Simulation summary

Crystal, Case, Method, Remark, Result
methyl-functionalized amorphous SiO2 (model of SiOCH) with 2.8 Si-CH3/nm² and 1.4 OH/nm², "bis(ethylbenzene)molybdenum adsorbed, A = 1.45 nm² per cell", transition-state theory on r2SCAN+rVV10, not checked against measurements; one patch of a glass that a learned potential made; the slab may have a lower form, activation energy for molecular desorption from the Arrhenius equation at 250 °C 0.77 eV; log10(ν_des / s⁻¹) for desorption of the intact molecule at 250 °C 18.3; log10 k_des (k_des in s⁻¹) for desorption of the intact molecule at 150 °C 9.1; log10 k_des (k_des in s⁻¹) for desorption of the intact molecule at 250 °C 10.9; log10 k_des (k_des in s⁻¹) for desorption of the intact molecule at 350 °C 12.1; log10 k_des (k_des in s⁻¹) for desorption of the intact molecule at 450 °C 12.9
"bare cubic TaN(100), distorted", "MoF6 adsorbed, A = 1.54 nm² per cell", transition-state theory on r2SCAN+rVV10, not checked against measurements; a structure isn't fully relaxed; the ideal slab's distortion is peculiar to this cell, activation energy for molecular desorption from the Arrhenius equation at 250 °C 5.79 eV; log10(ν_des / s⁻¹) for desorption of the intact molecule at 250 °C 18.4; log10 k_des (k_des in s⁻¹) for desorption of the intact molecule at 150 °C -50.6; log10 k_des (k_des in s⁻¹) for desorption of the intact molecule at 250 °C -37.4; log10 k_des (k_des in s⁻¹) for desorption of the intact molecule at 350 °C -28.4; log10 k_des (k_des in s⁻¹) for desorption of the intact molecule at 450 °C -22.0
amorphous Al2O3 with 7.2 OH/nm², "Mo(CO)6 adsorbed on a full inhibitor layer of trichloro(propyl)silane (bound by Si(nPr)Cl3 + H* → SiC3H7Cl2* + HCl; 2.7 per nm²), less one molecule per cell,, A = 1.11 nm² per cell", transition-state theory on HSE06-D3(BJ)//r2SCAN+rVV10, not checked against measurements; one patch of a glass that a learned potential made; the slab has a lower form; with estimated vibrations, activation energy for molecular desorption from the Arrhenius equation at 250 °C 0.81 eV; log10 k_des (k_des in s⁻¹) for desorption of the intact molecule at 150 °C 6.7; log10 k_des (k_des in s⁻¹) for desorption of the intact molecule at 250 °C 8.6; log10 k_des (k_des in s⁻¹) for desorption of the intact molecule at 350 °C 9.8
W(110) (clean surface), "bis(ethylcyclopentadienyl)ruthenium adsorbed on a full inhibitor layer of butanethiol (bound by BuSH → C4H9* + S* + ½ H2; 2.7 per nm²), less one molecule per cell,, A = 1.48 nm² per cell", transition-state theory on optB88-vdW//r2SCAN+rVV10, not checked against measurements; with estimated vibrations, activation energy for molecular desorption from the Arrhenius equation at 250 °C 1.88 eV; log10 k_des (k_des in s⁻¹) for desorption of the intact molecule at 150 °C -3.7; log10 k_des (k_des in s⁻¹) for desorption of the intact molecule at 250 °C 0.6; log10 k_des (k_des in s⁻¹) for desorption of the intact molecule at 350 °C 3.5
bare Cu(111), "(cyclopentadienyl)tris(dimethylamido)hafnium adsorbed on a full inhibitor layer of 2,2,6,6-tetramethyl-3,5-heptanedione (enol) (bound by Hthd → C11H19O2* + ½ H2; 1.3 per nm²), less one molecule per cell,, 1.48 nm² cell", transition-state theory on rev-vdW-DF2//r2SCAN+rVV10, not checked against measurements; with estimated vibrations, activation energy for molecular desorption from the Arrhenius equation at 250 °C 1.09 eV; log10 k_des (k_des in s⁻¹) for desorption of the intact molecule at 150 °C 6.1; log10 k_des (k_des in s⁻¹) for desorption of the intact molecule at 250 °C 8.6; log10 k_des (k_des in s⁻¹) for desorption of the intact molecule at 350 °C 10.3
amorphous Si3N4 with 4.3×10¹⁴ cm⁻² NH2 and 4.3×10¹⁴ cm⁻² NH, "HfCl4 adsorbed on a full inhibitor layer of CF3COOH (bound by CF3COOH + NH2* → C2O2F3* + NH3; 3.4 per nm²), A = 1.16 nm² per cell", transition-state theory on r2SCAN+rVV10, not checked against measurements; one patch of a glass that a learned potential made; the slab has a lower form; with estimated vibrations, activation energy for molecular desorption from the Arrhenius equation at 250 °C 1.09 eV; log10(ν_des / s⁻¹) for desorption of the intact molecule at 250 °C 18.8; log10 k_des (k_des in s⁻¹) for desorption of the intact molecule at 150 °C 5.8; log10 k_des (k_des in s⁻¹) for desorption of the intact molecule at 250 °C 8.3; log10 k_des (k_des in s⁻¹) for desorption of the intact molecule at 350 °C 10.0
clean (100)-oriented TiN surface, "trimethoxy(propyl)silane adsorbed, A = 1.16 nm² per cell", transition-state theory on rev-vdW-DF2//r2SCAN+rVV10, not checked against measurements; crowded by its periodic images, activation energy for molecular desorption from the Arrhenius equation at 250 °C 1.84 eV; log10 k_des (k_des in s⁻¹) for desorption of the intact molecule at 150 °C 0.5; log10 k_des (k_des in s⁻¹) for desorption of the intact molecule at 250 °C 4.7; log10 k_des (k_des in s⁻¹) for desorption of the intact molecule at 350 °C 7.6; log10 k_des (k_des in s⁻¹) for desorption of the intact molecule at 450 °C 9.6
Ru(0001)-(1×1)-H with H in fcc sites, "butanethiol adsorbed, A = 1.01 nm² per cell", transition-state theory on rev-vdW-DF2//r2SCAN+rVV10, not checked against measurements, activation energy for molecular desorption from the Arrhenius equation at 250 °C 0.46 eV; log10 k_des (k_des in s⁻¹) for desorption of the intact molecule at 150 °C 11.4; log10 k_des (k_des in s⁻¹) for desorption of the intact molecule at 250 °C 12.5
"AlN(0001) with every outermost Al atom capped, 75% by NH2 and 25% by NH3", "HfCl4 adsorbed, A = 1.00 nm² per cell", transition-state theory on ωB97M-V//r2SCAN+rVV10, not checked against measurements; the polar slab has an unscreened field, activation energy for molecular desorption from the Arrhenius equation at 250 °C 1.78 eV; log10 k_des (k_des in s⁻¹) for desorption of the intact molecule at 150 °C -2.4; log10 k_des (k_des in s⁻¹) for desorption of the intact molecule at 250 °C 1.7; log10 k_des (k_des in s⁻¹) for desorption of the intact molecule at 350 °C 4.4; log10 k_des (k_des in s⁻¹) for desorption of the intact molecule at 450 °C 6.4
Mo(110) (clean surface), "Mo(CO)6 adsorbed on a full inhibitor layer of benzotriazole (bound by benzotriazole → C6H5N3*; 2.0 per nm²), A = 1.54 nm² per cell", transition-state theory on optB88-vdW//r2SCAN+rVV10, not checked against measurements; with estimated vibrations, activation energy for molecular desorption from the Arrhenius equation at 250 °C 0.58 eV; log10 k_des (k_des in s⁻¹) for desorption of the intact molecule at 150 °C 9.4; log10 k_des (k_des in s⁻¹) for desorption of the intact molecule at 250 °C 10.8; log10 k_des (k_des in s⁻¹) for desorption of the intact molecule at 350 °C 11.7
OH-terminated a-MoO3 (4.1 OH/nm²) as a model for molybdenum native oxide, "MoCl5 adsorbed on a full inhibitor layer of aniline (bound by aniline + OH* → C6H6N* + H2O; 2.7 per nm²), less one molecule per cell,, A = 1.46 nm² per cell", transition-state theory on HSE06-D3(BJ)//r2SCAN+rVV10, not checked against measurements; one patch of a glass that a learned potential made; with estimated vibrations, activation energy for molecular desorption from the Arrhenius equation at 400 °C 1.74 eV; log10 k_des (k_des in s⁻¹) for desorption of the intact molecule at 250 °C 0.6; log10 k_des (k_des in s⁻¹) for desorption of the intact molecule at 400 °C 4.4; log10 k_des (k_des in s⁻¹) for desorption of the intact molecule at 550 °C 6.7
"model ruthenium native oxide, disordered RuO2 on Ru(0001), OH density 3.8 per nm²", "tricarbonyl(trimethylenemethane)ruthenium adsorbed on a full inhibitor layer of acetic acid (bound by AcOH + OH* → C2H3O2* + H2O; 3.8 per nm²), less one molecule per cell,, A = 1.57 nm² per cell", transition-state theory on optB88-vdW//r2SCAN+rVV10, not checked against measurements; its electronic state is in doubt; one patch of a glass that a learned potential made; the reference layer relaxed to a lower form; with estimated vibrations, activation energy for molecular desorption from the Arrhenius equation at 250 °C 0.82 eV; log10 k_des (k_des in s⁻¹) for desorption of the intact molecule at 150 °C 7.7; log10 k_des (k_des in s⁻¹) for desorption of the intact molecule at 250 °C 9.6; log10 k_des (k_des in s⁻¹) for desorption of the intact molecule at 350 °C 10.9